GGA-PBEsol gives BaCa2Mg (P4/mmm) a density of states within about 0.4 eV of the Fermi energy of 1.264 states/eV per atom. r2SCAN+rVV10 gives Sn substituting for In in HfZrInAl (P4mm) (1 in 8) a density of states within about 0.4 eV of the Fermi energy of 0.596 states/eV per atom. SOGGA gives Ta<sub>2</sub>Se<sub>3</sub> (P2<sub>1</sub>/m) a density of states within about 0.4 eV of the Fermi energy of 0.376 states/eV per atom. HSE06 gives neutral V<sub>Ni</sub> (13-fold site) in Ni<sub>3</sub>PtSi<sub>2</sub> (P4mm) (periodic cell with 24 atoms) a density of states within about 0.4 eV of the Fermi energy of 0.190 states/eV per atom. r²SCAN predicts that Zr<sub>7</sub>HfN<sub>4</sub> (P3m1) has a density of states within about 0.4 eV of the Fermi energy of 0.703 states/eV per atom, a modulus of rigidity (Hill average) of 56.65 GPa, an E<sub>Hill</sub> of 151.9 GPa, an E<sub>mix</sub> (ref. Hf<sub>2</sub>N and Zr<sub>2</sub>N, both P-3m1) of -0.137 meV atom⁻¹, a Poisson's ratio (Hill) of 0.340 and a longitudinal acoustic velocity (polycrystalline average) of 5.618 km/s. r2SCAN+rVV10 gives Fe<sub>Rh</sub> (next to 8 Rh and 4 Ru) in Rh<sub>5</sub>Ru<sub>4</sub> (I4/mmm) (on 1 of 15 sublattice sites) a density of states within about 0.4 eV of the Fermi energy of 0.981 states/eV per atom, a spin polarization P close to the Fermi level of -2.22 %, a total magnetic moment per cell of 1.942 Bohr magnetons and a largest local magnetic moment (spin contribution) of 3.172 Bohr magnetons. r2SCAN+SOC gives Ta<sub>Ti</sub> (5-fold site) in Ti<sub>5</sub>P<sub>3</sub> (P6<sub>3</sub>/mcm) (on 1 of 20 sublattice sites) a density of states within about 0.4 eV of the Fermi energy of 0.783 states/eV per atom. HISS predicts that Au substituting for Zn (site 2 of 3) in BaZn5 (Cmcm) (1 in 20) has a density of states within about 0.4 eV of the Fermi energy of 0.353 states/eV per atom. HSE06 gives neutral v<sub>Ir</sub> (next to 10 Ir and 2 V) in Ir<sub>8</sub>V (I4/mmm) (periodic cell with 27 atoms) a density of states within about 0.4 eV of the Fermi energy of 0.734 states/eV per atom. rVV10 gives Bi<sub>Se</sub> (next to 3 Ta) in MoTaS<sub>3</sub>Se (P3m1) (on 1 of 6 sublattice sites) a density of states within about 0.4 eV of the Fermi energy of 0.366 states/eV per atom. MS-B86bl gives Al<sub>8</sub>Cu<sub>2</sub>Co (C2/m) a density of states within about 0.4 eV of the Fermi energy of 0.311 states/eV per atom. HSE06 gives neutral As<sub>Ga</sub> (site 5 of 5) in Al<sub>3</sub>Ga<sub>5</sub>N<sub>6</sub>As<sub>2</sub> (P3m1) (periodic cell with 48 atoms) a density of states within about 0.4 eV of the Fermi energy of 0.057 states/eV per atom. optB88-vdW predicts that Bi substituting for Nb (site 5 of 5) in Nb5CrCN5 (Pm) (1 in 10) (remark: not the ground state) has a density of states within about 0.4 eV of the Fermi energy of 0.384 states/eV per atom, a spin polarization P close to the Fermi level of 5.47 %, a total magnetic moment per cell of 5.943 Bohr magnetons and a largest local magnetic moment (spin contribution) of 2.849 Bohr magnetons. GGA-PBEsol predicts that Pd substituting for Cu in CoAuCuSn3 (P-3m1) (1 in 6) has a density of states within about 0.4 eV of the Fermi energy of 0.519 states/eV per atom. LDA gives Ru<sub>4</sub>Cu<sub>4</sub>V (I4/mmm) a density of states within about 0.4 eV of the Fermi energy of 0.908 states/eV per atom. OFR2 predicts that neutral U<sub>W</sub> in WUB<sub>4</sub> (Cmmm) (periodic cell with 24 atoms) has a density of states within about 0.4 eV of the Fermi energy of 0.704 states/eV per atom, a spin polarization P close to the Fermi level of 4.38 % and a largest local magnetic moment (spin contribution) of 1.154 Bohr magnetons. GGA-PBEsol predicts that Pd<sub>Ni</sub> in NiZrHf<sub>2</sub> (P4/mmm) (on 1 of 8 sublattice sites) has a density of states within about 0.4 eV of the Fermi energy of 0.894 states/eV per atom. r²SCAN predicts that Ta<sub>W</sub> in Zn<sub>6</sub>W (Fm-3m) (on 1 of 4 sublattice sites) has a density of states within about 0.4 eV of the Fermi energy of 0.500 states/eV per atom. LDA predicts that Y<sub>Sc</sub> (next to 2 Hf and 10 Sc) in Hf<sub>2</sub>Sc<sub>7</sub> (P-31m) (x_Y = 14.3%) has a density of states within about 0.4 eV of the Fermi energy of 1.621 states/eV per atom. GGA-PBEsol gives Ir<sub>2</sub>TaTi<sub>5</sub> (P-4m2) a density of states within about 0.4 eV of the Fermi energy of 1.157 states/eV per atom. r²SCAN gives Ni<sub>5</sub>Pt<sub>5</sub>Fe<sub>2</sub> (C2/m) a density of states within about 0.4 eV of the Fermi energy of 0.805 states/eV per atom, a spin polarization P close to the Fermi level of -58.10 % and a largest local magnetic moment (spin contribution) of 3.340 Bohr magnetons. LAK predicts that Ag<sub>Au</sub> in AuSrP (P-6m2) (x_Ag = 12.5%) has a density of states within about 0.4 eV of the Fermi energy of 0.189 states/eV per atom. optB86b-vdW predicts that a neutral H interstitial in 6R-CaSi2 (R-3m) (24-atom cell) (remark: doubtful) has a density of states within about 0.4 eV of the Fermi energy of 0.249 states/eV per atom. HSE06 predicts that neutral V<sub>Ga</sub> in Ga<sub>2</sub>AuZr (P4/mmm) (periodic cell with 32 atoms) has a density of states within about 0.4 eV of the Fermi energy of 0.369 states/eV per atom. r2SCAN+rVV10 gives neutral Ti<sub>Ta</sub> (6-fold site) in Ta<sub>3</sub>Ti<sub>3</sub>Si<sub>4</sub> (C2) (periodic cell with 30 atoms) a density of states within about 0.4 eV of the Fermi energy of 0.368 states/eV per atom. HISS predicts that Al<sub>2</sub>LaCaSi<sub>2</sub> (P-3m1) has a density of states within about 0.4 eV of the Fermi energy of 0.322 states/eV per atom. GGA-PBEsol predicts that neutral V<sub>Al</sub> in AlInBSb<sub>3</sub> (Imm2) (periodic cell with 30 atoms) has a density of states within about 0.4 eV of the Fermi energy of 0.256 states/eV per atom. optB86b-vdW predicts that Ti substituting for Ru in YRuSi (P4/nmm) (1 in 8) has a density of states within about 0.4 eV of the Fermi energy of 0.740 states/eV per atom. r²SCAN gives Sb<sub>Sn</sub> in SnIn<sub>4</sub>Ag<sub>3</sub> (P3m1) (on 1 of 4 sublattice sites) (remark: doubtful: the cells may differ in a second way, such as a distortion that only some of them made, so their differences needn't come from the stated change) a density of states within about 0.4 eV of the Fermi energy of 0.362 states/eV per atom. HISS gives neutral Sn<sub>i</sub> in Sn<sub>2</sub>TaHf<sub>2</sub>Se<sub>10</sub> (C2/m) (periodic cell with 45 atoms) (remark: doubtful: the cells may differ in a second way, such as a distortion that only some of them made, so their differences needn't come from the stated change) a density of states within about 0.4 eV of the Fermi energy of 0.149 states/eV per atom. HSE06 predicts that Nb<sub>Ta</sub> (site 4 of 4) in Cr<sub>2</sub>Ta<sub>4</sub>C<sub>3</sub> (P3m1) (on 1 of 16 sublattice sites) has a density of states within about 0.4 eV of the Fermi energy of 0.295 states/eV per atom. r²SCAN gives neutral V<sub>Sc</sub> in Mo<sub>4</sub>HfSc (F-43m) (periodic cell with 24 atoms) a density of states within about 0.4 eV of the Fermi energy of 0.920 states/eV per atom.